Simulation summary

Within r2SCAN, arsenic on the silicon site in β-Si3N4 (net spin 0 μB at charge -1 and 1 μB at charge -2) (remark: it has rearranged away from the named sites; one charge is never the lowest (negative U); this method missed its lab check) is found to have a (-2/-1) CTL above the VBM of 4.29 eV and a (-2/-1) CTL below the CBM of 0.70 eV.
Within HSE06, interstitial boron within the layer of free-standing single-layer 2H-WS2 (remark: the same atoms are lower as another defect; such values missed their lab check) is found to have a (0/+1) CTL above the VBM of 1.24 eV, a donor ionization energy (0/+1) of 1.12 eV, a vacuum-aligned ε(+1/0) of -4.88 eV, an acceptor ionization energy (-1/0) of 1.65 eV, a (-1/0) CTL below the CBM of 0.72 eV and a vacuum-aligned ε(0/-1) of -4.47 eV.
Se adatom on a freestanding 2H-WSe2 monolayer was studied in rev-vdW-DF2 (remark: such values missed their lab check), where its acceptor ionization energy (-1/0) equals 1.77 eV, its (-1/0) CTL below the CBM equals -0.17 eV and its vacuum-aligned ε(0/-1) equals -3.54 eV.
Ni on Si's site in 3C-SiC (F-43m) (net spin 0 μB at charge +2 and 1 μB at charge +1) was studied in HSE06, where its (+1/+2) CTL above the VBM equals 0.08 eV and its (+1/+2) CTL below the CBM equals 2.15 eV.
Lead on the magnesium site in MgO (Fm-3m, cubic) was studied in r²SCAN with HSE06 band edges (remark: spin-orbit coupling matters here, and is left out; the host's gap may be too narrow), where its (0/+1) CTL above the VBM equals 3.15 eV and its donor ionization energy (0/+1) equals 3.39 eV.
Within DD-RSH-CAM, Al on Ge's site in cristobalite-like GeSe2 (I-42d) (remark: a lower state may be missing; this method missed its lab check) is found to have a (-1/+1) CTL above the VBM of 0.48 eV and a (-1/+1) CTL below the CBM of 2.39 eV.
Arsenic at an interstitial site in ZrO2 (Pca2_1, orthorhombic) was studied in r²SCAN with HSE06 band edges (remark: a lower state may be missing; the guest may have taken a host atom's site; the host's gap may be too narrow), where its (-3/+1) CTL above the VBM equals 3.56 eV and its (-3/+1) CTL below the CBM equals 1.94 eV.
Potassium on the aluminum site in alpha-Al2O3 (R-3c, rhombohedral) was studied in r²SCAN with HSE06 band edges + a polaron self-interaction correction (remark: the host's gap may be too narrow), where its (-2/-1) CTL above the VBM equals 3.04 eV and its (-2/-1) CTL below the CBM equals 5.07 eV.
Within PBEsol on r²SCAN geometries, amorphous Si4O5N2 with one added Mo atom (mean over cells' lowest sites) (remark: not checked against measurements; a learned potential made the glass) is found to have a (+1/+2) CTL above the VBM of 0.78 eV and a (0/+1) CTL above the VBM of 1.72 eV.
Within HSE06, the complex formed by titanium on the hafnium site and nitrogen at an interstitial site in monoclinic HfO2 (P2_1/c, monoclinic) (in its lowest form at each charge) (remark: not checked against measurements) is found to have a (+1/+2) CTL above the VBM of 1.92 eV, a dε(+2/+1)/dP, referenced to the VBM of -15 meV/GPa and a ∂(E_CBM − ε(+2/+1))/∂P of 15 meV/GPa.
Within r2SCAN, the complex formed by an oxygen monovacancy and hydrogen at an interstitial site in beta-Ga2O3 (C2/m, monoclinic) (on the O site with 3 Ga neighbours at a mean 1.91 Å, net spin 1 μB at charge +2 and 0 μB at charge +1, in a metastable form at charge +1) (remark: one charge is never the lowest (negative U); the pair isn't bound at some charges; this method missed its lab check) is found to have a (+1/+2) CTL above the VBM of 1.30 eV and a (+1/+2) CTL below the CBM of 1.72 eV.
Ag on B's site in free-standing monolayer h-BN was studied in rev-vdW-DF2 (remark: such values missed their lab check), where its acceptor ionization energy (-1/0) equals 2.44 eV, its vacuum-aligned ε(0/-1) equals -3.54 eV, its (-2/-1) CTL above the VBM equals 5.00 eV and its vacuum-aligned ε(-1/-2) equals -0.97 eV.
Within r2SCAN, an extra Mo atom in amorphous Si2N2O (mean over cells' lowest sites) (remark: not checked against measurements; a learned potential made the glass; the guest binds to a flaw of the glass in some cells) is found to have a (+1/+2) CTL above the VBM of 0.62 eV and a (0/+1) CTL above the VBM of 1.45 eV.
Within r²SCAN+rVV10, O2 on P's site in free-standing monolayer phosphorene (remark: such values missed their lab check) is found to have a (0/+1) CTL above the VBM of -0.31 eV, a donor ionization energy (0/+1) of 1.34 eV, a vacuum-aligned ε(+1/0) of -5.51 eV, an acceptor ionization energy (-1/0) of 0.97 eV, a (-1/0) CTL below the CBM of 0.06 eV and a vacuum-aligned ε(0/-1) of -4.23 eV.
Within HSE06, cadmium on the silicon site in low quartz (SiO2) (net spin 1 μB at charge +1 and 0 μB at charge 0) (remark: it has rearranged away from the named sites; the same atoms are lower as another defect) is found to have a (0/+1) CTL above the VBM of 1.38 eV and a donor ionization energy (0/+1) of 6.44 eV.
Within HSE06 + a hydrogenic model with r²SCAN's band mass, Si on Zn's site in wurtzite ZnO (P63mc) (remark: the host's gap may be too narrow) is found to have a (+1/+2) CTL above the VBM of 2.41 eV, a (+1/+2) CTL below the CBM of 0.13 eV, a (0/+1) CTL above the VBM of 2.51 eV and a donor ionization energy (0/+1) of 0.03 eV.